formula, system, method, remark, quadrupole coupling C_Q of ¹⁷O [MHz]
"a-InGaZnO4 (low density, 4.75 g/cc)", "O atom (bonded to 1 Ga and 2 Zn; to 1 In, 1 Ga and 2 Zn without the defect; 3.21 Å from the defect) at interstitial H (charge -1; as a hydroxyl; nearest metals Zn at 2.6 Å, In at 2.8 Å, In at 2.8 Å, Zn at 2.9 Å and Zn at 3.1 Å)", LAK on r2SCAN geometries, "such values missed their lab check; a learned potential made the glass; it may ionize in a larger cell; metals trap two of the electrons, and in HSE06 such forms are almost never as stable as charge +1", 4.48